First-principles data

atomic O/TiC(100), clean surface, adsorbate density 0.82 nm^-2 | RPBE (remark: the same calculation in r2SCAN+rVV10 missed its lab check) | binding energy to the surface (negative if bound): -5.04 eV | adsorption energy relative to ½ O$_2$: -2.14 eV
CHCCHCHCCH adsorbate on Mo(111) | RPBE//rev-vdW-DF2 (remark: the same calculation in rev-vdW-DF2 missed its lab check) | ΔE$_{ads}$ (negative for stable adsorption): -5.30 eV | reaction energy of formation from gaseous CH$_4$ and gaseous H$_2$: 6.48 eV
Si$_2$Cl$_6$ on Ir(111) bearing a (2×2) quarter layer of O at fcc sites, 0.98 intact molecules per nm² | rev-vdW-DF2 (remark: not checked against measurements; at best metastable, as a reacted form is lower in r2SCAN+rVV10) | binding energy to the surface (negative if bound): -0.73 eV
NH3 adsorbed on bare anatase TiO2(101), coverage 0.86 per nm², intact | HSE06-D3//r2SCAN+rVV10 | binding energy to the surface (negative if bound): -1.27 eV